Ir3Co (C2/m), spins 120° spiral / DFT (PBEsol) / largest spin moment on one atom: 0.899 μB / density of states within about 0.4 eV of the Fermi level: 1.214 states/eV per atom
LaNiO6I (#149) / BLYP / largest spin moment on one atom: 1.559 μB
Na2LiFeH6 (#164), FM configuration / hybrid DFT (HSE06) / largest spin moment on one atom: 1.124 μB
Cu2RhCl6 (#148) / HSE06+D3(BJ) / largest spin moment on one atom: 0.343 μB
CrRuP (Pnma), at 7.5 GPa / DFT (r2SCAN) / largest spin moment on one atom: 3.147 μB / median energy of the optical transitions: 2.064 eV
RbCeS2 (#166), under +2.25% shear between [11-20] and [0001] / r2SCAN+SOC / largest spin moment on one atom: 0.975 μB / largest orbital moment on one atom, in size: 0.191 μB
WV3C2N2 (#187) / hybrid DFT (HSE06) / largest spin moment on one atom: 1.328 μB
BaEr2CoO5 (#71) / hybrid DFT (HSE06) / largest spin moment on one atom: 2.973 μB
AlVNb2O8 (#8), moments aligned ferromagnetically / DFT (r2SCAN) / largest spin moment on one atom: 1.771 μB
MnPtSe3S (#6), FM configuration / TASK / largest spin moment on one atom: 3.682 μB
manganese selenide (#166) / DFT (r2SCAN) / largest spin moment on one atom: 4.360 μB
NaLi2MoO4 (#121) / DFT (PBEsol) / largest spin moment on one atom: 0.697 μB
VSn4 (#121) / DFT (r2SCAN) (remark: doubtful) / largest spin moment on one atom: 1.947 μB
spinel nickel germanate, at 2.5 gigapascals / WC / largest spin moment on one atom: 1.574 μB; vs measured: Ni2GeO4 (cubic, Fd-3m) at ambient pressure: ordered moment = 2.2 μB (for Ni, 4.2 K)
copper metasilicate (#51), biaxial ε∥ = -2.4%, (001) plane / DFT (LDA) (remark: not the ground state) / largest spin moment on one atom: 0.634 μB
neptunium disilicide (#15) / DFT (LDA) (remark: doubtful: the result may have an error that comes from the set-up or the analysis) / largest spin moment on one atom: 3.248 μB
PbFeC2O6 (R-3m) / DFT (r2SCAN) / largest spin moment on one atom: 3.663 μB
Mg3MnO4 (#65) / DFT (LDA) / largest spin moment on one atom: 4.319 μB
AgNi2IO6 (R3), +2% biaxial strain in the (0001) plane / vdW-DF-cx (remark: not the ground state) / largest spin moment on one atom: 1.580 μB
Tl2FeF5 (#123) / DFT (r2SCAN) / largest spin moment on one atom: 4.213 μB
CrCoF6 (#148) / HISS / largest spin moment on one atom: 2.724 μB
MgCr2TaO6 (#146) / DFT (r2SCAN) (remark: doubtful: the run may have ended in a false, metastable or unconverged electronic or spin state) / largest spin moment on one atom: 2.761 μB
Cr4SnS8 (F-43m), spins up-up-down-down / DFT (PBEsol) / largest spin moment on one atom: 2.588 μB / energy relative to the parallel start: 15.82 meV per Cr atom / density of states within about 0.4 eV of the Fermi level: 0.377 states/eV per atom
NaNiTi2F11 (#12) / PBE+U / largest spin moment on one atom: 1.850 μB